At the ωB97M-V/C-PCM//B3LYP-D4 level, the aqueous cleavage of the Si-N bond of Si(NH2)2F-NHSiH3 (a cluster model of silicon nitride) by HO2⁻ (keeping its O-O bond) (extra explicit waters: 3, etchant: 1 M, mechanism: associative) (remark: this method missed its lab check) shows a complexation free energy at 25 °C (reactant complex minus separated reactants) of 16.6 kJ/mol, a ΔG‡(TS1) vs. separated reactants (Si–O formation, 25 °C) of 33.3 kJ/mol, a G<sub>rel</sub> of the 1st intermediate (adduct, T = 25 °C, referenced to separated reactants) of -13.0 kJ/mol, a ΔG(separated reactants → adduct Int2) at 25 °C of 34.8 kJ/mol, a ΔG‡ for Si-N bond cleavage via TS3 measured from the separated reactants at 25 °C of 38.3 kJ/mol and a relative free energy of the product complex (PC) at 25 °C, with the sum of the isolated reactants set to zero of -26.3 kJ/mol.
At the r2SCAN ΔSCF on r2SCAN+rVV10 geometries level, a surface Co atom (bonded to 9 Co, and to Hf of the adsorbate; 0.1 Å below the adsorbate-free surface's top heavy atom) beside the adsorbed product of the step HfCl4 → HfCl3* + Cl* on bare Co(0001) (coverage 1.19 per nm²) (remark: its lab check passed, but had no case like this; the product may have lower forms; about the mean of a spin-split line) shows a Co 2p3/2 binding energy shift relative to the substrate peak of 0.11 eV, an initial-state contribution to the Co 2p3/2 core-level shift relative to the substrate peak of -0.11 eV and a final-state contribution to the Co 2p3/2 core-level shift relative to the substrate peak of 0.22 eV.
At the RPA+rSE@PBEsol//r2SCAN+rVV10 level, H<sub>2</sub>S on an a-SiO<sub>2</sub> surface with an OH density of 4.1 nm⁻² (molecularly adsorbed at 0.69 per nm²) (remark: the same calculation in CCSD(T)-corrected RPA+rSE missed its lab check; one small patch, and a learned potential made the glass; the surface is metastable, as it has a lower form) shows a binding energy to the surface (negative if bound) of -0.47 eV.
According to rev-vdW-DF2, Ni(PF<sub>3</sub>)<sub>4</sub> adsorbed at the Ni-terminated (100) face of δ-Ni<sub>2</sub>Si, with axes b < a < c (remark: this method missed its lab check; some starts fell apart, so it may be short-lived) has a ΔE<sub>ads</sub> (negative for stable adsorption) of -0.58 eV and an energy of formation from Ni(s), HF(g), PH<sub>3</sub>(g) and H<sub>2</sub>(g) of -8.09 eV.
According to r2SCAN+rVV10, the reaction Mo(C6H6)* + H2 → MoH(C6H6·H)* on amorphous Si3N4 with 4.3 NH2 and 4.3 NH per nm², carrying the product of Mo(C6H6)2 → Mo(C6H6)* + C6H6 (surface cell area 1.16 nm²) (remark: not checked against measurements; a lower path may exist; includes a rearrangement of the surface; its edge-sharing tetrahedra may be unusually reactive; one patch of a glass that a learned potential made; the adsorbed molecule has a nearly broken bond; the precursor's own reaction is doubtful; the slab has a lower form) has a surface reaction barrier starting from the adsorbed state of 0.88 eV.
According to ωB97M-V/SMD//B3LYP-D4, the first intermediate in the aqueous cleavage of the Zr-O bond of Zr(OH)2F-OZr(OH)3 (a cluster model of ZrO2) by H2O2 (keeping its O-O bond) (3 further explicit waters, etchant at 1 mol/L, a path on which the metal first binds the new group; at this point: with the bond whole and a new group other than water on the metal) has a WBI(Zr–O_leaving) of 0.53, an IAO-derived charge of the zirconium center of 1.79 e and an IAO partial charge of the leaving oxygen atom of -0.83 e.
According to scalar-relativistic r2SCAN, a two-atom system of uncharged Ru and I in free space (ΔE = E<sub>pair</sub> − ΣE_atom, lowest electronic state identified) (remark: not checked against measurements) has a V(r = 2.4 Å) of -2.864 eV.
According to rev-vdW-DF2//r2SCAN+rVV10, the reaction BH* → B* + H* (decomposition of an adsorbed fragment; the group's H moves to a surface Si atom that is bonded to its site) bridging neighbouring atoms of two dimers in one row (Si and Si) on Si(001)-(2×1) with no spectator adsorbates around the reaction site (2.36 nm² supercell) (remark: r2SCAN+rVV10 missed its lab check on barriers; a higher saddle may lie on the way; a spin crossing wasn't calculated; a state with two lone dangling bonds may have a lower, spin-polarized form; its electronic state is in doubt; the surface rearranged as it relaxed) has a reaction barrier of 1.89 eV and an activation energy for the back reaction of 1.35 eV.
At the LDA on rescaled PBEsol geometries level, the [0001] step on the (10-10) surface of hexagonal Ru (P6<sub>3</sub>/mmc) ((4-1-30) vicinal slab, no reconstruction, step height 1 layer, terrace width 9.4 Å, short first interlayer spacing on the terrace, lowest-energy step-edge termination (PBEsol), minimum coordination number 7 at Ru) (remark: such dipoles came out smaller than the few measured ones) shows an electric dipole moment of one repeat length of step (positive for work function change ΔΦ < 0) of 0.222 D.
According to PBEsol+SOC + Boltzmann transport, the bare, flat (100) face of bcc tungsten (smallest surface unit cell) (remark: the same calculation in r2SCAN missed its lab check; the bare face reconstructs in a wider cell) has a diffusivity of surface scattering, 1 - p (0 if perfectly specular) of 0.659, a surface-scattering contribution to the resistivity–thickness product per surface, thick-film limit of 13.32 μΩ cm nm, a non-specularity 1 − p of electron scattering, unrelaxed geometry (0 if specular) of 0.578 and a surface-scattering contribution to the resistivity–thickness product per surface, thick-film limit, for fully diffuse scattering (p = 0) of 20.21 μΩ cm nm.
At the RPBE//rev-vdW-DF2 level, Rh(CH3C(O)CHC(CH2)O)(acac)2 adsorbed on Rh(111) precovered with 15.9 Si per nm² (1.57 nm² cell, acac: acetylacetonate) (remark: the same calculation in rev-vdW-DF2 missed its lab check on clean surfaces) shows an energy of formation from Rh(s), CH<sub>4</sub>(g), H<sub>2</sub>O(g) and H<sub>2</sub>(g) of 21.33 eV.
At the TASK on r2SCAN geometries level, heavily doped Si (Fd-3m) with Ga substituting for 1.85% of the host atoms (9.2×10²⁰ cm⁻³) (neutral dopants in a periodic supercell, undoped r2SCAN lattice parameters, without SOC) (remark: not checked against measurements) shows a number of free holes per dopant atom of 1.
According to r2SCAN+rVV10, an M-phase (P21/c) ZrO<sub>2</sub> (-101) film with 12 layers of metal ions and vacuum on both sides (uncovered surfaces) (remark: not checked against measurements) has a mean metal–ligand bond distance ⟨d⟩ in metal layer 1 numbered from the surface and averaged over the two faces of 2.045 Å, a mean metal–ligand bond distance ⟨d⟩ in metal layer 2 numbered from the surface and averaged over the two faces of 2.140 Å, a mean metal–ligand bond distance ⟨d⟩ in metal layer 3 numbered from the surface and averaged over the two faces of 2.162 Å, a mean metal–ligand bond distance ⟨d⟩ in metal layer 4 numbered from the surface and averaged over the two faces of 2.142 Å, a mean metal–ligand bond distance ⟨d⟩ in metal layer 5 numbered from the surface and averaged over the two faces of 2.143 Å and a mean metal–ligand bond distance ⟨d⟩ in metal layer 6 numbered from the surface and averaged over the two faces of 2.144 Å.
According to r²SCAN, an In atom (bonded to 6 O; 3.81 Å from the defect) at interstitial H (charge -1; as H on metal; nearest metals In at 2.0 Å, In at 2.0 Å, Zn at 2.4 Å, Zn at 2.8 Å and In at 3.6 Å) in amorphous oxide with a metal composition of In:Ga:Zn = 5:1:3 (remark: not checked against measurements; a learned potential made the glass; usually not the lowest form at this charge; without the cell's charged background, about 0.2 eV higher per unit of positive charge; with the core hole its sign may differ) has an initial-state In 1s binding energy relative to the average for indium in the defect-free film of -0.13 eV and an initial-state chemical shift of the In 1s XPS binding energy from the same atom's defect-free value of 0.09 eV.
According to r²SCAN, Ni on Al's site in RhAl (Pm-3m) (remark: it's magnetic in only some functionals) has a relaxation volume in a 216-site supercell of -2.3 Å3, a shortest defect–Rh distance of 2.60 Å, a Bader charge of the Ni defect atom of 0.13 e and a local magnetic moment of the Ni defect atom, positive when parallel to the cell's total moment of 0.72 Bohr magnetons.
At the r²SCAN level, polar o-HfO<sub>2</sub> with 6.25% of the cations replaced by Nd and 1.56% of the O sites left vacant as compensation (film orientation (001), biaxial strain +2%, alloy model: one Hf<sub>30</sub>Nd<sub>2</sub>O<sub>63</sub> SQS, domain state: single, tensor axes: 1 = long axis, 3 = P direction from the fluorite reference) (remark: not checked against measurements) shows a piezoelectric charge constant d<sub>33</sub>,f of a clamped film, perpendicular to the film plane of -6.83 pm/V.